Simulation summary

[rev-vdW-DF2] pristine Cu(100), ordered monolayer of the phosphonic acid C12H11O3P (R-PO(OH)2 → RPO3H* + ½ H2, R = biphenyl-4-yl), packing density 5.26 molecules/nm², 2 per supercell (remark: a proton has passed between the heads, so the equation gives their average form): mean number of bonds to the surface = 3 per molecule, mean bond length from the molecule's O to the surface's Cu = 2.13 Å
[HSE06 on r2SCAN geometries] AlN (aluminum nitride) (space group P63mc, no. 186), In replacing Al at the I2 fault, (0001) plane,, q = 0 (remark: not checked against measurements): segregation energy (on the site nearest the fault plane, negative if bound) = -0.182 eV